Calculated properties

CsK2InCl6 (R3) by r²SCAN -> electron band mass 0.84 m₀